First-principles data

amorphous InGaZnO4, O atom (neighbours Zn at 2.10 Å (which has 4 O), In at 2.11 Å (4 O), In at 2.28 Å (5 O), In at 2.42 Å (5 O); 2.45 Å from the defect) at an O vacancy (charge 0; the missing O was bonded to 3 In; nearest metals In at 1.7 Å, In at 1.8 Å, In at 2.1 Å, Zn at 3.1 Å and In at 3.2 Å), 1 eV broadening, energy scale calibrated to ZnO's measured peak
functional: r²SCAN with half a core hole
remark: not checked against measurements; a learned potential made the glass
oxygen K-edge photoabsorption cross section at peak 1 of 2: 0.78 Mb
absolute height of the 2nd of 2 peaks in the oxygen K-edge absorption spectrum: 1.21 Mb